LaPt₂PdSi₂ [P-3m1, no. 164], (10-10) surface, 10.9 Å film | SG4 | electron work function: 4.41 eV
CaAu₂AgAl₂ [P-3m1, no. 164], (10-10) surface, 7.7 Å film | HSE06 | electron work function: 4.15 eV
BaAg₂VS₄ [I222, no. 23], (010) surface, 10.5 Å film | HSE06 (remark: doubtful: the run may have ended in a false, metastable or unconverged electronic or spin state) | electron work function: 5.45 eV
rock-salt ThC [Fm-3m], (001) surface, 10.6 Å film | HSE06 (remark: doubtful) | electron work function: 3.09 eV